Computed values

We ran HSE on an osmium-on-magnesium substitution (Os_Mg) in periclase (MgO) (charge +3, spin 3/2, about Oh symmetry, nucleus: Mg with 6 O at 2.03 to 2.18 Å, 3.06 Å from the atom with the most spin, mean of 12 alike) (remark: the isotropic part lacks core polarization) and found that its isotropic HFCC of magnesium-25 is -0.68 MHz and its anisotropic ²⁵Mg hyperfine coupling constant b (A∥ = a + 2b) is -0.19 MHz.
When an aluminum–magnesium defect pair (Al_Ga–Mg_Ga) in monoclinic Ga2O3 (charge +1, spin 1, on the Ga site with 6 O at a mean 2.00 Å and the Ga site with 6 O at a mean 2.00 Å, about C1 symmetry, nucleus: Mg with 6 O at 1.96 to 2.16 Å, part of the defect, 2.14 Å from the atom with the most spin) is calculated with HSE (remark: the isotropic part lacks core polarization), the isotropic HFCC of magnesium-25 is 1.94 MHz and the anisotropic ²⁵Mg hyperfine coupling constant b (A∥ = a + 2b) is 0.13 MHz.
We ran DD-PBE0 on HSE06 geometries on a magnesium–silicon defect pair (Mg_Si–Si_N) in beta-Si3N4 (charge -2, spin 1/2, on the N site with 3 Si at a mean 1.74 Å, about Cs symmetry, nucleus: Mg with 4 N at 1.89 to 2.29 Å and 1 Si at 2.46 Å, part of the defect, 2.46 Å from the atom with the most spin) (remark: the isotropic part lacks core polarization) and found that its isotropic HFCC of magnesium-25 is -8.60 MHz and its anisotropic ²⁵Mg hyperfine coupling constant b (A∥ = a + 2b) is -2.53 MHz.